| Formula | Case | Functional | Remark | Transition level (-/+) below E_c [eV] | Transition level (-/+) above E_v [eV] |
|---|---|---|---|---|---|
| O-site N dopant in a-InGaZnO4 | at the oxygen site whose three bonds to indium measured 2.05, 2.06 and 2.12 Å before defect formation | DD-PBE0 | a learned potential made the glass; not checked against measurements, and a related check on crystals missed; one site in one model; includes a lasting rearrangement of the glass | 1.29 | 2.06 |